Nb2GaC MAX phase (P63/mmc), (10-10) surface, ending in half a plane of C over Nb2Ga by r²SCAN -> E$_{surf}$ 2.53 J m⁻²
full-Heusler Fe$_2$TiSi, vacant Ti site (Vac$_\text{Ti}$), Δμ at the growth limit of lowest defect ΔH$_f$ by r2SCAN with HSE06 band edges -> ΔE$_f$(q = -4) with the Fermi energy at the VBM 6.49 eV
orthorhombic hafnium oxide HfO$_2$ (No. 29), complex of a Sr dopant on a Hf site and an Al dopant on a Hf site (Sr$_\text{Hf}$–Al$_\text{Hf}$) by HSE (remark: the host may rearrange around Al_Hf–Sr_Hf(-1)) -> metastable (-/2-) CTL above the VBM 2.12 eV, metastable (-/2-) CTL below the CBM 3.96 eV
orthorhombic calcium aluminum oxide Ca$_2$Al$_2$O$_5$ (No. 46), Cr dopant on an Al site (Cr$_\text{Al}$), position 4a, x/a = 0, y/b = 0, z/c = 0.49 by r2SCAN with HSE06 band edges -> unpaired-spin count for q = +2 1, unpaired-spin count for q = +1 2, unpaired-spin count for q = 0 3, unpaired-spin count for q = -1 4
rhombohedral ordered Mg$_{0.5}$Cd$_{0.5}$O (No. 160), Pm dopant on a Cd site (Pm$_\text{Cd}$) by r2SCAN with HSE06 band edges (remark: 4f levels left out) -> (+/0) CTL above the VBM 2.12 eV, (+/0) CTL below the CBM 0.06 eV
YAG (Y$_3$Al$_5$O$_{12}$) (No. 230), Cr dopant on an Al site (Cr$_\text{Al}$), position 16a, x/a = 0, y/b = 0, z/c = 0 by r2SCAN with HSE06 band edges -> unpaired-spin count for q = +3 0.00, unpaired-spin count for q = +2 1, unpaired-spin count for q = +1 2, unpaired-spin count for q = 0 3, unpaired-spin count for q = -1 4
tetragonal cesium barium chromium fluoride CsBa$_2$Cr$_2$F$_{11}$ (001) surface (No. 139), top layer Cr, then 4 F and, on the other side, top layer CsF, then Cr by r2SCAN+U -> average surface energy of the two slab faces 0.47 J m⁻², occupied surface-state energy relative to the VBM 0.58 eV, depth of empty surface states below the conduction band minimum 1.26 eV, mean surface stress (f$_{xx}$ + f$_{yy}$)/2 (tension positive) -0.1 N/m
monoclinic LiNO₂·H₂O (P2₁/c, no. 14) by r2SCAN+rVV10 -> layer height h from lowest to highest nucleus 5.81 Å, interlayer d-spacing of the bulk 7.01 Å, shortest interlayer contact 1.73 Å
cubic sodium praseodymium telluride NaPrTe$_2$ (No. 227), F dopant on a Te site (F$_\text{Te}$) by HSE (remark: 4f levels left out) -> (+/0) CTL above the VBM 1.60 eV, (+/0) CTL below the CBM 0.02 eV
tetragonal Os-Al compound Os$_2$Al$_3$ (103) surface (No. 139), top layer Al, then Os by r²SCAN -> displacement of surface aluminum atoms away from the middle of the slab -0.03 Å
tetragonal Ta-Mo-Fe compound Ta$_4$MoFe (001) surface (No. 123), top layer Ta, then Fe by r²SCAN -> WF 4.30 eV
tetragonal cesium lithium mercury telluride CsLiHgTe$_2$ (No. 119), F dopant on a Te site (F$_\text{Te}$), Δμ at the growth limit of lowest defect ΔH$_f$ by r2SCAN+rVV10 with HSE06 band edges (remark: further charges may be stable) -> ΔE$_f$(q = +1) with the Fermi energy at the VBM 0.72 eV, ΔE$_f$(q = -1) with the Fermi energy at the VBM 3.29 eV